{"compound": "BN", "space_group": "F-43m", "system": "holes", "method": "PBEsol on HSE06 bands + SOC", "remark": "The power factor isn't converged with the carriers' mesh of wavevectors", "total DOS mass md* at T = 300 K [m₀]": 1.8, "effective density of states N_eff at 300 K [×10¹⁹ per cm³]": 6.0, "modelled thermopower at 300 K for a carrier density of 1 × 10¹⁸ cm⁻³ [μV/K]": 560, "modeled maximum power factor at 300 K [μW/(cm K²)]": 200, "high-frequency dielectric constant ε∞": 4.20, "static relative permittivity": 6.5}
{"compound": "ordered ZnSe0.25S0.75", "space_group": "P-43m, cubic", "system": "conduction electrons", "method": "PBEsol on HSE06 bands", "total DOS mass md* at T = 300 K [m₀]": 0.19, "effective density of states N_eff at 300 K [×10¹⁹ per cm³]": 0.21, "modelled thermopower at 300 K for a carrier density of 1 × 10¹⁸ cm⁻³ [μV/K]": -240, "modeled maximum power factor at 300 K [μW/(cm K²)]": 4.4, "high-frequency dielectric constant ε∞": 5.40, "static relative permittivity": 8.6}